{"compound": "amorphous HfO2 with 6.7 OH per nm²", "system": "reaction O-H* + HfCl4 → O-HfCl3* + HCl at a full inhibitor layer of 2,2,6,6-tetramethyl-3,5-heptanedione (enol) (bound by Hthd + OH* → C11H19O2* + H2O; 1.7 per nm²), 1.19 nm² cell, gas at 10 Pa", "method": "transition-state theory on optB88-vdW//r²SCAN+rVV10", "remark": "not checked against measurements; a surface atom is drawn up, over an unknown barrier; an unconfirmed saddle; one patch of a glass that a learned potential made; with estimated vibrations", "common logarithm of the net per-site reaction rate in s⁻¹ at 150 °C, competition from other reactions ignored": -5.6, "common logarithm of the net per-site reaction rate in s⁻¹ at 250 °C, competition from other reactions ignored": -4.7, "common logarithm of the net per-site reaction rate in s⁻¹ at 350 °C, competition from other reactions ignored": -4.1}
{"compound": "clean W(110) surface", "system": "reaction [C3H7O]* + HfCp(NMe2)3 → NMe2* + [C3H7O]Hf(C5H5)(NMe2)2 (HfCp(NMe2)3 = (cyclopentadienyl)tris(dimethylamido)hafnium) at a full inhibitor layer of isopropanol (bound by iPrOH → C3H7O* + ½ H2; 4.0 per nm²), less one molecule per cell,, lateral cell area 1.48 nm², under 10 Pa of gas", "method": "transition-state theory on rev-vdW-DF2//r²SCAN+rVV10", "remark": "not checked against measurements; from a constrained structure, not a true saddle; the top may be a constrained point on the way into the layer; with estimated vibrations", "common logarithm of the net per-site reaction rate in s⁻¹ at 150 °C, competition from other reactions ignored": -12.2, "common logarithm of the net per-site reaction rate in s⁻¹ at 250 °C, competition from other reactions ignored": -11.2, "common logarithm of the net per-site reaction rate in s⁻¹ at 350 °C, competition from other reactions ignored": -10.5}
{"compound": "a-SiO2 slab with 4.1 surface OH per nm²", "system": "reaction O-H* + Mo(PhEt)2 → O-Mo(PhEt)(PhEt·H)* (Mo(PhEt)2 = bis(ethylbenzene)molybdenum) at a full inhibitor layer of trimethoxy(propyl)silane (bound by Si(nPr)(OMe)3 + H* → SiC5H13O2* + CH4O; 2.8 per nm²), less one molecule per cell,, lateral cell area 1.45 nm², under 10 Pa of gas", "method": "transition-state theory on optB88-vdW//r²SCAN+rVV10", "remark": "not checked against measurements; a spectator ligand has slipped on or left its metal; an unconfirmed saddle; one patch of a glass that a learned potential made; the product can fall back, so it assumes a further step that takes 1 s; the slab has a lower form; with estimated vibrations", "common logarithm of the net per-site reaction rate in s⁻¹ at 150 °C, competition from other reactions ignored": -14.6, "common logarithm of the net per-site reaction rate in s⁻¹ at 250 °C, competition from other reactions ignored": -14.8, "common logarithm of the net per-site reaction rate in s⁻¹ at 350 °C, competition from other reactions ignored": -14.9}
{"compound": "a-Si3N4 with an areal density of 4.3 per nm² for NH2 and 4.3 per nm² for NH", "system": "reaction N-H* + MoCp2H2 → N-MoH(C5H5)2* + H2 (MoCp2H2 = bis(cyclopentadienyl)dihydridomolybdenum), lateral cell area 1.16 nm², under 10 Pa of gas", "method": "transition-state theory on rev-vdW-DF2//r²SCAN+rVV10", "remark": "this method missed its lab check on sticking probabilities; its edge-sharing tetrahedra may be unusually reactive; one patch of a glass that a learned potential made; the slab has a lower form; with estimated vibrations", "common logarithm of the net per-site reaction rate in s⁻¹ at 150 °C, competition from other reactions ignored": -22.7, "common logarithm of the net per-site reaction rate in s⁻¹ at 250 °C, competition from other reactions ignored": -18.6, "common logarithm of the net per-site reaction rate in s⁻¹ at 350 °C, competition from other reactions ignored": -15.9, "common logarithm of the net per-site reaction rate in s⁻¹ at 450 °C, competition from other reactions ignored": -13.9}
{"compound": "clean Ru(0001) surface", "system": "reaction Ru(tmm)(CO)3 → C7H5O3Ru* + H* (by C-H scission; Ru(tmm)(CO)3 = tricarbonyl(trimethylenemethane)ruthenium) at a full inhibitor layer of pyridine (bound by pyridine → pyridine*; 2.5 per nm²), lateral cell area 1.57 nm², under 10 Pa of gas", "method": "transition-state theory on rev-vdW-DF2//r²SCAN+rVV10", "remark": "not checked against measurements; an unconfirmed saddle; assumes that the H is carried off; the inhibitors move aside, over an unknown barrier; with estimated vibrations", "common logarithm of the net per-site reaction rate in s⁻¹ at 150 °C, competition from other reactions ignored": -10.2, "common logarithm of the net per-site reaction rate in s⁻¹ at 250 °C, competition from other reactions ignored": -8.5, "common logarithm of the net per-site reaction rate in s⁻¹ at 350 °C, competition from other reactions ignored": -7.3}